Computed values

At the hybrid DFT (HSE06) level, RuNi2Al3 (P-3m1) shows a cell volume per atom of 12.3 Å3/atom. At the DFT (r2SCAN) level, ZrRuSe (#216) shows a cell volume per atom of 18.7 Å3/atom.